{"compound": "α-cristobalite SiO2(101) with 4.9 single silanols per nm²", "system": "band of the rock of CH3 bonded to O (6 modes per cell) at the reacting site before the step O-Hf(OMe)3* → O-HfH(OMe)2* + H2C=O (earlier: Hf(OMe)4 monomer binds at O-H and loses OMe as MeOH), 1.6 nm² cell", "method": "PBEsol", "remark": "not checked against measurements; rough, from few k-points", "total in-plane IR intensity per cell (both components added) [km/mol]": 66}